formula, space group, functional, formation energy from the elements [eV atom⁻¹]
CuGaSbI, R3m, PBE, -0.11
RbAsH2, No. 38, r²SCAN+rVV10, -0.29
Ge7Sb2Se10, No. 166, r²SCAN+rVV10, -0.23
Ni6SbTe2, No. 107, r²SCAN, -0.13
CsBr2F, P4/nmm, r²SCAN+rVV10, -1.51
LiMgCdIn, No. 119, r²SCAN, -0.21
Li2Br3O2(ClO2), Cm, r²SCAN+rVV10, -0.59
CaRhSb, No. 62, r²SCAN, -0.90